Sr2Cu2SbP (P-6m2) was studied in r2SCAN, where its minimum Cu–P interatomic distance equals 2.50 Å, its minimum Cu–Sb interatomic distance equals 2.50 Å and its minimum Sr–Cu interatomic distance equals 3.24 Å.
SrAg2GeSe2S2 (C2) was studied in r2SCAN, where its minimum Ge–S interatomic distance equals 2.22 Å, its minimum Ge–Se interatomic distance equals 2.36 Å, its minimum Ag–S interatomic distance equals 2.49 Å and its minimum Sr–S interatomic distance equals 3.22 Å.
Within r2SCAN, rhombohedral Ce3 Na4 Pu1 S8 (No. 166) is found to have a minimum Pu–S interatomic distance of 2.83 Å, a minimum Ce–S interatomic distance of 2.86 Å and a minimum Na–S interatomic distance of 2.96 Å.
Within r2SCAN, trigonal Hf6 N1 (No. 162) is found to have a minimum Hf–N interatomic distance of 2.24 Å.
tetragonal Ag2 Ce1 O2 Te2 U1 (No. 99) was studied in r2SCAN, where its minimum U–O interatomic distance equals 2.38 Å, its minimum Ce–O interatomic distance equals 2.40 Å and its minimum Ag–Te interatomic distance equals 2.90 Å.
tetragonal In1 Mg1 Pt2 Sr1 (No. 119) was studied in r2SCAN, where its minimum Pt–Pt interatomic distance equals 2.63 Å, its minimum Mg–Pt interatomic distance equals 2.73 Å, its minimum Pt–In interatomic distance equals 2.73 Å and its minimum Sr–Pt interatomic distance equals 3.33 Å.
Within r2SCAN, orthorhombic Al4 Np1 (No. 74) is found to have a minimum Al–Al interatomic distance of 2.62 Å and a minimum Np–Al interatomic distance of 3.07 Å.
monoclinic C1 F1 La1 N2 (No. 11) was studied in r2SCAN, where its minimum C–N interatomic distance equals 1.23 Å and its minimum La–F interatomic distance equals 2.42 Å.